Task: estimate the DFT (r2SCAN) result for LiCdInO₃ in #44.
Answer: net magnetization 0.00 μB per atom

Q: What does DFT (PBE) give for half-Heusler MgPtSn?
A: The ρ is 8.74 g/cc, the signed distance to the hull of all other phases (positive above) is -24 meV per atom, the atomization energy per atom is 4.07 eV atom⁻¹ and the electronic density of states at the Fermi level N(E_F) is 0.44 per eV per atom.

Q: What does r2SCAN+rVV10, harmonic give for pyrite-type RhTe₂ (element: Te)?
A: The square root of the one-axis MSD of tellurium atoms at 298 K from vdW-corrected r²SCAN is 0.078 Å.

As measured, Bi2Te2Se (R-3m) has a band gap of 0.3 eV.
Q: What does rev-vdW-DF2 give for tetradymite-type Bi₂Te₂Se in #166?
A: The theoretical bandgap is 0.18 eV.

Q: What does DFT (r2SCAN) give for BaAg₂Zn in #99?
A: The ρ is 6.50 g/cc, the atomization energy per atom is 2.40 eV atom⁻¹ and the electronic density of states at the Fermi level N(E_F) is 0.391 per eV per atom.

Task: estimate the the free ion's multiplets result for NaHoTi2O6 in Pmn21.
Answer: free-ion μ_eff of the f ion at 300 K 10.5 Bohr magnetons

Task: estimate the hybrid DFT (HSE06) result for CsYO₂ in #194.
Answer: theoretical smallest valence-to-conduction band separation at the same k-point 4.50 eV, ρ 5.74 g/cc and signed distance to the hull of all other phases (positive above) -25 meV per atom

In experiments on Pd2Al (Pnma), the density is 9.339 g/cm³ (X-ray).
Task: estimate the rev-vdW-DF2 result for Pd₂Al in #62.
Answer: ρ 9.18 g/cc, signed distance to the hull of all other phases (positive above) -29 meV per atom and electronic density of states at the Fermi level N(E_F) 0.41 per eV per atom

Task: estimate the DFT (r2SCAN) result for KCu₂Te₂ in #139.
Answer: r2SCAN resistivity of a square wire of width 8 nm at 300 K 35.0 μΩ-cm

Task: estimate the r2SCAN+rVV10 result for CaSiH in #63.
Answer: formation energy per atom -0.50 eV atom⁻¹

Q: What does r2SCAN+rVV10 give for Li2BaBi2 in P4/nmm?
A: The V/N is 27.8 Å^3/atom.

Q: What does r2SCAN+rVV10 give for KHg(CN)₂I in #63?
A: The lowest zone-center optical phonon frequency is 33 cm⁻¹ and the highest optical phonon frequency for q → 0 including the nonanalytic term is 2240 cm⁻¹.